Crystal; Symmetry; Theory; Remark; Formation energy [eV/atom]
orthorhombic Sc-Zr-Ni compound ScZrNi2; Amm2; WC; doubtful: it includes the strain energy of another functional's geometry; -0.5
monoclinic ordered Y2Se1.5S0.5Te; C2; SevenNet-l3i5 (machine-learned potential); -; -1.8
trigonal WVN (tungsten vanadium nitride); P3m1; r2SCAN; -; -0.5
SrRhP; P-6m2; MACE-MPA-0 (machine-learned potential); -; -1.0
rhombohedral Ca2SCl2; R-3m; r2SCAN+D3(BJ); -; -2.7
tetragonal ordered LaIn0.5Al0.5; P4/mmm; PBEsol; -; -0.4
rhombohedral ordered Sr1.5Ca0.5Rh3Zn; R3m; rev-vdW-DF2; doubtful: it includes the strain energy of another functional's geometry; -0.4
Na2Tl3Br5; C2/m; PBEsol; -; -1.2
orthorhombic ordered FrCs0.5Rb0.5PtH2; Amm2; PET-MAD-S 1.6 (machine-learned potential); -; -0.4
FeRhCu4; Amm2; LDA; doubtful: it includes the strain energy of another functional's geometry; 0.1
Ga2Al2As3Sb; Cmm2; MACE-MPA-0 (machine-learned potential); -; -0.3
Zr3Cu4Ga2; P-62m; MS-B86bl; -; -0.4
kiddcreekite (Cu6SnWS8); -; PBEsol; -; -0.4
orthorhombic Ta-Pt compound TaPt; Amm2; r2SCAN+rVV10; doubtful: it includes the strain energy of another functional's geometry; -0.6
cubic CoPS; P213; PBEsol; -; -0.7
tetragonal HfW2VC4 (hafnium tungsten vanadium carbide); I4/mmm; r2SCAN+D3(BJ)-ATM+SOC; doubtful: it includes the strain energy of another functional's geometry; -0.3